First-principles data

At the r2SCAN meta-GGA level, Zr2TaRu6Al3 (Cmmm, no. 65) shows a formation energy of -0.74 eV per atom.

At the HSE06 hybrid DFT level, MoPt6Zn (P4/mmm) shows a formation energy of -0.41 eV per atom.

At the HSE06 hybrid DFT level, TiTa2B4 (Immm, no. 71) shows a formation energy of -1.02 eV per atom.

At the MACE-MPA-0 (machine-learned potential) level, Ca8AgPd3 (P422, no. 89) shows a formation energy of -0.47 eV per atom.